Simulation summary

Compound & System & Method & Remark & Result \\
\hline
gas-phase reaction InH3 + HF → InH2F + H2 & - & transition-state theory on ωB97M-V//PBE0-D3(BJ) & not checked against measurements; the barrier from the reactants' complex may be much higher & log10 of the rate per molecule in s⁻¹ under 100 Pa of the co-reactant (200 °C) 2.3; log10 of the rate per molecule in s⁻¹ under 100 Pa of the co-reactant (300 °C) 2.6; log10 of the rate per molecule in s⁻¹ under 100 Pa of the co-reactant (400 °C) 2.8 \\
the gas-phase reaction ZrCp(NMe2)3 + HF → ZrCpF(NMe2)2 + HNMe2 & - & transition-state theory on ωB97M(2)//PBE0-D3(BJ) & not checked against measurements; the reactants first form a complex; the barrier from the reactants' complex may be much higher & log10 of the rate per molecule in s⁻¹ under 100 Pa of the co-reactant (300 °C) 6.4; log10 of the rate per molecule in s⁻¹ under 100 Pa of the co-reactant (400 °C) 5.7 \\
gas-phase reaction SbI3 + H2O → SbI2(OH) + HI & - & transition-state theory on ωB97M(2)//PBE0-D3(BJ) & not checked against measurements; the barrier from the reactants' complex may be much higher & log10 of the rate per molecule in s⁻¹ under 100 Pa of the co-reactant (200 °C) -4.5; log10 of the rate per molecule in s⁻¹ under 100 Pa of the co-reactant (300 °C) -3.2; log10 of the rate per molecule in s⁻¹ under 100 Pa of the co-reactant (400 °C) -2.3 \\
gas-phase reaction PEt3 + H2O → PEt2(OH) + C2H6 & - & transition-state theory on ωB97M(2)//PBE0-D3(BJ) & not checked against measurements; the barrier from the reactants' complex may be much higher & log10 of the rate per molecule in s⁻¹ under 100 Pa of the co-reactant (200 °C) -31.8; log10 of the rate per molecule in s⁻¹ under 100 Pa of the co-reactant (300 °C) -25.8; log10 of the rate per molecule in s⁻¹ under 100 Pa of the co-reactant (400 °C) -21.5 \\
gas-phase reaction Zn(NMe2)2 + NH3 → Zn(NH2)(NMe2) + HNMe2 & - & transition-state theory on PBE0-D3(BJ) & not checked against measurements; the barrier from the reactants' complex may be much higher & log10 of the rate per molecule in s⁻¹ under 100 Pa of the co-reactant (200 °C) 3.0; log10 of the rate per molecule in s⁻¹ under 100 Pa of the co-reactant (300 °C) 3.0; log10 of the rate per molecule in s⁻¹ under 100 Pa of the co-reactant (400 °C) 3.0 \\
the gas-phase reaction Si2H6 + H2O → SiH2(SiH3)(OH) + H2 & - & transition-state theory on r²SCAN-D4//PBE0-D3(BJ) & not checked against measurements; the barrier from the reactants' complex may be much higher & log10 of the rate per molecule in s⁻¹ under 100 Pa of the co-reactant (200 °C) -11.8; log10 of the rate per molecule in s⁻¹ under 100 Pa of the co-reactant (300 °C) -9.1; log10 of the rate per molecule in s⁻¹ under 100 Pa of the co-reactant (400 °C) -7.3 \\
gas-phase reaction MoCpMe(CO)3 + NH3 → MoCp(NH2)(CO)3 + CH4 & - & transition-state theory on ωB97M-V//PBE0-D3(BJ) & not checked against measurements; the barrier from the reactants' complex may be much higher & log10 of the rate per molecule in s⁻¹ under 100 Pa of the co-reactant (200 °C) -23.0; log10 of the rate per molecule in s⁻¹ under 100 Pa of the co-reactant (300 °C) -18.4; log10 of the rate per molecule in s⁻¹ under 100 Pa of the co-reactant (400 °C) -15.2 \\
gas-phase reaction SiMe3(NEt2) + HF → SiMe2F(NEt2) + CH4 & - & transition-state theory on r²SCAN-D4//PBE0-D3(BJ) & not checked against measurements; the barrier from the reactants' complex may be much higher & log10 of the rate per molecule in s⁻¹ under 100 Pa of the co-reactant (200 °C) -10.8; log10 of the rate per molecule in s⁻¹ under 100 Pa of the co-reactant (300 °C) -8.6; log10 of the rate per molecule in s⁻¹ under 100 Pa of the co-reactant (400 °C) -7.0 \\
gas-phase reaction Rh(iPr-amd)(CO)2 + H2 → RhH(CO)2 + HiPr-amd & iPr-amd: N,N'-diisopropylacetamidinato & transition-state theory on PBE0-D3(BJ) & not checked against measurements; the saddle lies below the separated products; oxidative addition wasn't searched & log10 of the rate per molecule in s⁻¹ under 100 Pa of the co-reactant (200 °C) -5.1; log10 of the rate per molecule in s⁻¹ under 100 Pa of the co-reactant (300 °C) -3.6; log10 of the rate per molecule in s⁻¹ under 100 Pa of the co-reactant (400 °C) -2.5 \\
the gas-phase reaction Sn(Me-amd)2 + H2O → Sn(OH)(Me-amd) + HMe-amd & Me-amd: N,N'-dimethylacetamidinato & transition-state theory on CCSD(T)//PBE0-D3(BJ) & not checked against measurements; the saddle lies below the separated products; the reactants first form a complex; the barrier from the reactants' complex may be much higher & log10 of the rate per molecule in s⁻¹ under 100 Pa of the co-reactant (200 °C) 3.0; log10 of the rate per molecule in s⁻¹ under 100 Pa of the co-reactant (300 °C) 2.7; log10 of the rate per molecule in s⁻¹ under 100 Pa of the co-reactant (400 °C) 2.6 \\
gas-phase reaction GaMe2Cl + HF → GaMe2F + HCl & - & transition-state theory on ωB97M-V//PBE0-D3(BJ) & not checked against measurements; the saddle lies below the separated products; the reactants first form a complex; the barrier from the reactants' complex may be much higher & log10 of the rate per molecule in s⁻¹ under 100 Pa of the co-reactant (200 °C) 3.2; log10 of the rate per molecule in s⁻¹ under 100 Pa of the co-reactant (300 °C) 3.1; log10 of the rate per molecule in s⁻¹ under 100 Pa of the co-reactant (400 °C) 3.1 \\
gas-phase reaction Ta(OtBu)5 + H2O → Ta(OH)(OtBu)4 + tBuOH & - & transition-state theory on r²SCAN-D4//PBE0-D3(BJ) & not checked against measurements; the saddle lies below the separated products; the reactants first form a complex; the barrier from the reactants' complex may be much higher & log10 of the rate per molecule in s⁻¹ under 100 Pa of the co-reactant (200 °C) 4.6; log10 of the rate per molecule in s⁻¹ under 100 Pa of the co-reactant (300 °C) 4.1; log10 of the rate per molecule in s⁻¹ under 100 Pa of the co-reactant (400 °C) 3.7 \\
gas-phase reaction HfCp2Me2 + NH3 → HfCp2Me(NH2) + CH4 & - & transition-state theory on CCSD(T)//PBE0-D3(BJ) & not checked against measurements; the barrier from the reactants' complex may be much higher & log10 of the rate per molecule in s⁻¹ under 100 Pa of the co-reactant (200 °C) -6.8; log10 of the rate per molecule in s⁻¹ under 100 Pa of the co-reactant (300 °C) -5.3; log10 of the rate per molecule in s⁻¹ under 100 Pa of the co-reactant (400 °C) -4.2 \\
gas-phase reaction Ni(dmamp)2 + H2O → Ni(OH)(dmamp) + Hdmamp & dmamp: 1-dimethylamino-2-methyl-2-propoxo & transition-state theory on ωB97M-V//PBE0-D3(BJ) & not checked against measurements; the saddle lies below the separated products; a ground state's spin is unsure; spin-contaminated; the products need a change of spin; the barrier from the reactants' complex may be much higher & log10 of the rate per molecule in s⁻¹ under 100 Pa of the co-reactant (200 °C) -1.3; log10 of the rate per molecule in s⁻¹ under 100 Pa of the co-reactant (300 °C) -0.7; log10 of the rate per molecule in s⁻¹ under 100 Pa of the co-reactant (400 °C) -0.2 \\
the gas-phase reaction WF5 + NH3 → WF4(NH2) + HF & - & transition-state theory on ωB97M(2)//ωB97M-V & not checked against measurements; the reactants first form a complex; the barrier from the reactants' complex may be much higher & log10 of the rate per molecule in s⁻¹ under 100 Pa of the co-reactant (200 °C) 2.9; log10 of the rate per molecule in s⁻¹ under 100 Pa of the co-reactant (300 °C) 2.7; log10 of the rate per molecule in s⁻¹ under 100 Pa of the co-reactant (400 °C) 2.6 \\
the gas-phase reaction PH3 + NH3 → PH2(NH2) + H2 & - & transition-state theory on CCSD(T)//PBE0-D3(BJ) & not checked against measurements; the barrier from the reactants' complex may be much higher & log10 of the rate per molecule in s⁻¹ under 100 Pa of the co-reactant (200 °C) -26.8; log10 of the rate per molecule in s⁻¹ under 100 Pa of the co-reactant (300 °C) -21.5; log10 of the rate per molecule in s⁻¹ under 100 Pa of the co-reactant (400 °C) -17.8 \\
gas-phase reaction SiH2(NEt2)2 + HF → SiHF(NEt2)2 + H2 & - & transition-state theory on ωB97M-V//PBE0-D3(BJ) & not checked against measurements; the barrier from the reactants' complex may be much higher & log10 of the rate per molecule in s⁻¹ under 100 Pa of the co-reactant (200 °C) -8.9; log10 of the rate per molecule in s⁻¹ under 100 Pa of the co-reactant (300 °C) -7.0; log10 of the rate per molecule in s⁻¹ under 100 Pa of the co-reactant (400 °C) -5.7 \\
gas-phase reaction SiH2(NMe2)2 + H2O → SiH(NMe2)2(OH) + H2 & - & transition-state theory on CCSD(T)//PBE0-D3(BJ) & not checked against measurements; the barrier from the reactants' complex may be much higher & log10 of the rate per molecule in s⁻¹ under 100 Pa of the co-reactant (200 °C) -12.1; log10 of the rate per molecule in s⁻¹ under 100 Pa of the co-reactant (300 °C) -9.7; log10 of the rate per molecule in s⁻¹ under 100 Pa of the co-reactant (400 °C) -7.9 \\
the gas-phase reaction Hf(NEt2)4 + NH3 → Hf(NH2)(NEt2)3 + HNEt2 & - & transition-state theory on ωB97M(2)//PBE0-D3(BJ) & not checked against measurements; the barrier from the reactants' complex may be much higher & log10 of the rate per molecule in s⁻¹ under 100 Pa of the co-reactant (200 °C) -0.7; log10 of the rate per molecule in s⁻¹ under 100 Pa of the co-reactant (300 °C) -0.2; log10 of the rate per molecule in s⁻¹ under 100 Pa of the co-reactant (400 °C) 0.1 \\
the gas-phase reaction Zr(NMe2)4 + NH3 → Zr(NH2)(NMe2)3 + HNMe2 & - & transition-state theory on PBE0-D3(BJ) & not checked against measurements; the saddle lies below the separated products; the barrier from the reactants' complex may be much higher & log10 of the rate per molecule in s⁻¹ under 100 Pa of the co-reactant (200 °C) 0.7; log10 of the rate per molecule in s⁻¹ under 100 Pa of the co-reactant (300 °C) 1.0; log10 of the rate per molecule in s⁻¹ under 100 Pa of the co-reactant (400 °C) 1.2 \\
gas-phase reaction Hf(NEtMe)4 + HF → HfF(NEtMe)3 + HNEtMe & - & transition-state theory on ωB97M-V//PBE0-D3(BJ) & not checked against measurements; the reactants first form a complex; a lower saddle may have been missed; the barrier from the reactants' complex may be much higher & log10 of the rate per molecule in s⁻¹ under 100 Pa of the co-reactant (300 °C) 6.2; log10 of the rate per molecule in s⁻¹ under 100 Pa of the co-reactant (400 °C) 5.6 \\
gas-phase reaction MoCl4(PMe3)2 + H2 → MoHCl3(PMe3)2 + HCl & - & transition-state theory on PBE0-D3(BJ) & not checked against measurements; oxidative addition wasn't searched & log10 of the rate per molecule in s⁻¹ under 100 Pa of the co-reactant (200 °C) -7.9; log10 of the rate per molecule in s⁻¹ under 100 Pa of the co-reactant (300 °C) -5.9; log10 of the rate per molecule in s⁻¹ under 100 Pa of the co-reactant (400 °C) -4.4 \\
gas-phase reaction V(NMe2)4 + H2O → V(NMe2)3(OH) + HNMe2 & - & transition-state theory on PBE0-D3(BJ) & not checked against measurements; the barrier from the reactants' complex may be much higher & log10 of the rate per molecule in s⁻¹ under 100 Pa of the co-reactant (200 °C) 0.5; log10 of the rate per molecule in s⁻¹ under 100 Pa of the co-reactant (300 °C) 0.9; log10 of the rate per molecule in s⁻¹ under 100 Pa of the co-reactant (400 °C) 1.2 \\
the gas-phase reaction Ir(iPr-amd)(CO)2 + NH3 → Ir(NH2)(CO)2 + HiPr-amd & iPr-amd: N,N'-diisopropylacetamidinato & transition-state theory on ωB97M(2)//PBE0-D3(BJ) & not checked against measurements; the saddle lies below the separated products; the barrier from the reactants' complex may be much higher & log10 of the rate per molecule in s⁻¹ under 100 Pa of the co-reactant (200 °C) -7.5; log10 of the rate per molecule in s⁻¹ under 100 Pa of the co-reactant (300 °C) -4.6; log10 of the rate per molecule in s⁻¹ under 100 Pa of the co-reactant (400 °C) -2.6 \\